Q: What does r2SCAN's bands fitted to HSE06's (with spin-orbit coupling) give for Ag3 Sb1 Te4 [I-42m] (temperature: 300, bands: hse06, doping: 20)?
A: The band gap E_g used in the calculation (HSE06 including spin–orbit interaction, overlap counted as negative) is 0.02 eV.

Q: What does r2SCAN give for the (100) cristobalite-type PON surface [I212121]?
A: The surface energy per unit area is 1.3 J m⁻².

Task: estimate the r2SCAN result for Al9 Co2 Sr1 [I41/amd].
Answer: incompressibility 100 GPa

Task: estimate the r2SCAN result for Ag1 In1 Se1 Te1 [I212121].
Answer: volume 31 Å³/atom

Q: What does r2SCAN give for Al2 La8 Lu1 O24 Sc5 [P-1]?
A: The incompressibility is 167 GPa.

Q: What does r2SCAN give for Al2 Fe2 Si1 Te2 [R-3m]?
A: The incompressibility is 34 GPa.

Task: estimate the phonons at Γ and the response to a field (r2SCAN+rVV10) result for Al1 Ga1 Sb2 [R3m].
Answer: static dielectric constant used in AMSET 13.7 and effective energy of the polar optical phonons 32 meV

Task: estimate the PBEsol result for Ge2 Ni2 Pa1 [I4/mmm].
Answer: volume 16 Å³/atom

Q: What does PBEsol give for B4 Sc3 Se1 [R-3m]?
A: The volume is 12 Å³/atom.

Task: estimate the r2SCAN result for the (107) As1 Ga2 Ge2 surface [I41/amd].
Answer: surface energy per unit area 0.8 J m⁻²

Task: estimate the r2SCAN+U result for O6 Pt2 Ti1 [Pnma].
Answer: ρ 8.49 g/cm^3 and energy above the convex hull of competing phases 64 meV per atom

Q: What does r2SCANh give for Lu2W3O12 [Pbcn]?
A: The ε_s is 6.

Q: What does r2SCAN give for Ga5Al7O16 [R3m]?
A: The magnetization M is 0.0 μ_B/atom.

Q: What does r2SCAN give for the (11-20) Al1 As1 Cd1 Ge3 S1 Si3 surface [R3m]?
A: The workfunction is 4.8 eV.

Task: estimate the r2SCAN result for CoRh2 [Cm].
Answer: calculated bandgap energy 0.0 eV

Task: estimate the strained cells' levels (r2SCAN, without spin-orbit coupling) result for HgZnTe2 [Pna21].
Answer: hole deformation potential 2.7 eV

Q: What does r2SCAN give for N4 Ti1 Zr3 [P-3m1]?
A: The formation energy is -1.9 eV atom⁻¹.

Task: estimate the r2SCAN+rVV10 with independent particles and HSE06's gap result for Al5 Nb3 O12 [P-3c1].
Answer: polarization anisotropy of the absorption onset 2.09 eV, independent-particle electronic dielectric constant 5.70, photovoltaic efficiency limit for an absorber thickness of 500 nm 8.6 % and abs. coeff. (589 nm) 0.00 per μm

Q: What does HSE06 give for Cl5 Sm1 Tl2 [Pnma] (remark: 4f levels left out)?
A: The calculated bandgap energy is 4.3 eV.

Q: What does RPBE give for In5Pb2Te2 [P4/nmm] (compare: mixture)?
A: The volume calculated with the RPBE functional is 32.99 Å³/atom and the ΔE_f (RPBE) is -0.154 eV atom⁻¹.

Q: What does r2SCAN give for Al1 C3 N1 Si3 [P3m1] (temperature: 300)?
A: The lattice thermal conductivity along [001] at 300 K obtained by solving the BTE with r2SCAN force constants is 225.91 W/(m·K).

Task: estimate the HSE06 result for Bi1 La1 O4 Th2 [P4/nmm].
Answer: formation energy -3.3 eV atom⁻¹

Task: estimate the Boltzmann transport at a constant relaxation time (r2SCAN's bands fitted to HSE06's, with spin-orbit coupling) result for As4 S4 [C2/c] (temperature: 600, bands: hse06, doping: 21).
Answer: n-type Seebeck coefficient S (CRTA, n = 10²¹ cm⁻³, T = 600 K) -146 μV/K, conductivity effective mass m*_c at 600 K for an electron concentration of 10²¹ cm⁻³ 1.98 m0, electron complexity factor at 600 K and n = 10²¹ cm⁻³ 1.8, maximum n-type power factor at 600 K (τ = 10 fs) 32.4 μW/(cm K²), doping-optimised n-type power factor along the most favourable axis at 600 K for a 10 fs scattering time 39.3 μW/(cm K²) and n-type power factor anisotropy at 600 K (best-axis peak over worst-axis value at the same doping) 2.0

Q: What does r2SCAN give for the (100) Nb1 O4 Ti1 surface [I-4m2]?
A: The surface energy per unit area is 0.8 J m⁻².

Q: What does PBEsol give for Hf1 N2 Zn1 [Pmc21]?
A: The incompressibility is 152 GPa.

Q: What does r2SCAN give for Cu3Ge18O32 [Cm]?
A: The volume is 10 Å³/atom.

Task: estimate the r2SCAN result for the (223) Al3 As1 Bi1 Ga2 Sb3 surface [P1].
Answer: surface energy per unit area 0.6 J m⁻²

Q: What does phonons alone in r2SCAN, at 300 K give for Ga1 Sn7 [P-43m]?
A: The electron λ_mfp (300 K, r2SCAN) is 11.0 nm.

Task: estimate the r2SCAN result for Pt1 Ru1 W6 [Pm-3].
Answer: incompressibility 318 GPa

Q: What does r2SCAN, Reuss's bound at 300 K give for B2 Co1 Fe1 [Pmmn]?
A: The bulk modulus (Reuss bound) at 300 K calculated with r²SCAN is 252.0 GPa.

Q: What does r2SCAN+U give for Cu2 Na4 O3 [Cmcm] (temperature: 300)?
A: The lattice thermal conductivity along the most conductive direction at 300 K (BTE, r2SCAN+U) is 4.16 W/(m·K), the average κ_L at 300 K without isotope scattering (r2SCAN+U, phonon BTE) is 3.84 W/(m·K), the r2SCAN+U BTE 4ph share of heat-carrying phonon scattering at T = 300 K is 10.2 %, the phonon mean free path at 50% cumulative lattice thermal conductivity at 300 K (BTE, r2SCAN+U) is 26.4 nm, the BTE-calculated LTC along the a axis at 300 K using r2SCAN+U is 3.63 W/(m·K) and the lattice contribution to the thermal conductivity along b at 300 K (Peierls–Boltzmann equation, r2SCAN with a Hubbard U correction) is 4.16 W/(m·K).

Task: estimate the r2SCAN result for Al3Zr7N11 [P31m].
Answer: ρ 5.70 g/cm^3, energy above the convex hull of competing phases 63 meV per atom, cohesive energy per atom 6.67 eV atom⁻¹ and D(E_F) 0.13 per eV per atom